Calculated properties

1. rhombohedral RaGeO₃ in R3̄m, #166: HSE theoretical minimum vertical gap between the valence and conduction bands 3.37 eV, theoretical band-gap energy (incl. SOC) 3.22 eV
2. orthorhombic Lu₂SnS₄ in Pnma, #62: HSE theoretical minimum vertical gap between the valence and conduction bands 2.32 eV
3. rhombohedral KNdTe₂ in R3̄m, #166: r²SCAN+rVV10 (remark: 4f levels left out) theoretical minimum vertical gap between the valence and conduction bands 2.26 eV
4. rhombohedral CuZn₇Al₇GeP₈S₈ in R3m, #160: r²SCANh theoretical minimum vertical gap between the valence and conduction bands 1.69 eV, theoretical band-gap energy (incl. SOC) 1.68 eV, ΔE vs. competing phases 16 meV per atom
5. perovskite YGaO₃: HSE theoretical minimum vertical gap between the valence and conduction bands 5.83 eV, theoretical band-gap energy (incl. SOC) 5.83 eV, mass density 6.27 g/cm³, ΔE vs. competing phases 45 meV per atom
6. famatinite-type Ga₀.₇₅Al₀.₂₅As: HSE theoretical minimum vertical gap between the valence and conduction bands 1.70 eV, theoretical band-gap energy (incl. SOC) 1.59 eV [observed: Ga0.75Al0.25As (alloy, F-43m): band gap 1.81 eV (film, 300 K, direct, reflectivity)]
7. rhombohedral NaCa₃IrO₆ in R3̄c, #167: HSE theoretical minimum vertical gap between the valence and conduction bands 1.41 eV
8. tetragonal Pb₂HfO₆ in P4₂/mnm, #136: HSE theoretical minimum vertical gap between the valence and conduction bands 2.10 eV
9. orthorhombic WMo₂Te₆ in Cmcm, #63: HSE theoretical minimum vertical gap between the valence and conduction bands 1.33 eV
10. monoclinic ordered AgInTe₀.₅Se₁.₅ in C2, #5: r²SCANh theoretical minimum vertical gap between the valence and conduction bands 0.98 eV, mass density 5.72 g/cm³, ΔE vs. competing phases 7 meV per atom
11. tetragonal MnGe₂O₆ in P4₂/mnm, #136: r²SCAN+U+rVV10 theoretical minimum vertical gap between the valence and conduction bands 1.57 eV, theoretical band-gap energy (incl. SOC) 1.41 eV
12. triclinic B₇AsO₁₂ in P1̄, #2: HSE theoretical minimum vertical gap between the valence and conduction bands 6.73 eV
13. Mg3(BO3)2 in R-3: HSE theoretical minimum vertical gap between the valence and conduction bands 7.55 eV, mass density 3.13 g/cm³ [observed: Mg3(BO3)2 (kotoite, Pnnm): density 3.09 g/cm³ (calculated from cell, X-ray)]
14. trigonal Mg₃₀Zn₈ZrO₄₀ in P3, #143: HSE theoretical minimum vertical gap between the valence and conduction bands 3.87 eV, theoretical band-gap energy (incl. SOC) 3.86 eV
15. In8W7Se22 in P-6: HSE theoretical minimum vertical gap between the valence and conduction bands 0.77 eV, theoretical band-gap energy (incl. SOC) 0.28 eV
16. tetragonal KLiO in P4/nmm, #129: HSE theoretical minimum vertical gap between the valence and conduction bands 5.10 eV
17. monoclinic Ag₂HgGeSe₃S in Cm, #8: r²SCAN+rVV10 theoretical minimum vertical gap between the valence and conduction bands 0.30 eV
18. orthorhombic CaBe₃O₄ in Pmn2₁, #31: HSE theoretical minimum vertical gap between the valence and conduction bands 6.45 eV
19. Lu2SCl4 in Pnna: HSE theoretical minimum vertical gap between the valence and conduction bands 5.16 eV
20. CaRhO3 in I4/m: HSE theoretical minimum vertical gap between the valence and conduction bands 0.71 eV, mass density 5.50 g/cm³, ΔE vs. competing phases 19 meV per atom
21. rhombohedral SmPaO₄ in R3̄m, #166: HSE (remark: 4f levels left out) theoretical minimum vertical gap between the valence and conduction bands 5.07 eV
22. K6Mo2O9 in Fm-3m: r²SCANh theoretical minimum vertical gap between the valence and conduction bands 2.95 eV, mass density 2.73 g/cm³, ΔE vs. competing phases 46 meV per atom
23. Ti3HCl5 in P31m: HSE theoretical minimum vertical gap between the valence and conduction bands 1.52 eV
24. cubic Ba₂AlNbO₆ (barium aluminum niobate) in Fm3̄m, #225: HSE theoretical minimum vertical gap between the valence and conduction bands 4.60 eV, theoretical band-gap energy (incl. SOC) 4.57 eV, mass density 6.48 g/cm³, ΔE vs. competing phases 29 meV per atom
25. Ga3RhO6 in C2/m: HSE theoretical minimum vertical gap between the valence and conduction bands 3.29 eV
26. LiCaAlN2 in P2/m: HSEsol theoretical minimum vertical gap between the valence and conduction bands 3.22 eV, mass density 3.06 g/cm³, ΔE vs. competing phases 45 meV per atom
27. orthorhombic BaFeO₄ (barium ferrate) in Pnma, #62: HSE theoretical minimum vertical gap between the valence and conduction bands 3.43 eV, mass density 4.62 g/cm³, ΔE vs. competing phases 182 meV per atom
28. monoclinic Co₂IrP₃I₅F₉ in C2, #5: r²SCAN theoretical minimum vertical gap between the valence and conduction bands 1.29 eV
29. monoclinic Cd₂Sb₂AsI in C2/c, #15: HSE theoretical minimum vertical gap between the valence and conduction bands 1.40 eV
30. orthorhombic B₂AsP in Cmmm, #65: HSE theoretical minimum vertical gap between the valence and conduction bands 1.87 eV
31. 2H-tantalum ditelluride: HSE theoretical minimum vertical gap between the valence and conduction bands 0.43 eV
32. monoclinic Ba₂NdAlO₅ in P2₁, #4: HSE (remark: 4f levels left out) theoretical minimum vertical gap between the valence and conduction bands 5.39 eV